We ran optB86b-vdW on a (001) film of Pb3S2Br2 (≈8-Å-thick layer, indices in the ordered crystal's lattice basis) and found that its CBM depth below vacuum is 3.85 eV.

We ran HSE on a substitutional silver impurity at the copper site in CaCuPtO4 [Imma] (site fraction 1/4) (remark: doubtful: the moment doesn't fit the electron count, so bands are partly filled on this k-mesh) and found that its theoretical largest spacing between adjacent energy levels near the Fermi level is 1.794 eV, its theoretical energy gap between occupied and unoccupied states is 0.000 eV, its net spin magnetisation per cell is 3 μ_B and its maximum spin magnetic moment on a single atom is 0.719 μ_B.